SrPbHfTiO6 (space group I-4) by MS2 (remark: doubtful: it includes the strain energy of another functional's geometry) => energy relative to the composition-weighted average of Sr2HfTiO6 and Pb2HfTiO6 in their I4/m forms -1.768 meV/atom